First-principles data

the gas-phase reaction PMe2(nPr) → PMe2 + nPr by PBE0-D3(BJ) => P-C bond distance to the departing ligand in the reactant complex 1.847 Å, total Wiberg-Mayer bond order to the dissociating ligand 0.96, relaxed force constant of the bond that breaks 281 N/m, QTAIM charge of the leaving ligand in the reactant -0.50 e, electronic dissociation energy to frozen fragments 339 kJ mol⁻¹